DFT results

formula; system; functional; remark; log10(kf/s⁻¹) at 200 °C; log10(kf/s⁻¹) at 300 °C; log10(kf/s⁻¹) at 400 °C; log10 of the site-normalized backward rate constant in s⁻¹ at unit coverages, 300 °C
the reaction N2H4* → 2 NH2* on Ir(111) precovered with 2.9 PF3 per nm²; 1.03 nm² cell; harmonic transition-state theory on r2SCAN+rVV10//rev-vdW-DF2; "the same calculation in rev-vdW-DF2 missed its lab check on clean surfaces' barriers; the barrier may be too low, as DFT didn't follow the whole path"; 9.6; 10.2; 10.6; 0.3
dissociation of adsorbed HCOOH into COOH* and H* on Ru(0001) bearing 1.3 2,3-dimethyl-1,3-butadiene per nm²; 1.59 nm² cell, dmbd: 2,3-dimethylbutadiene; harmonic transition-state theory on rev-vdW-DF2; this method missed its lab check on clean surfaces' barriers; 10.5; 10.8; 11.1; 2.2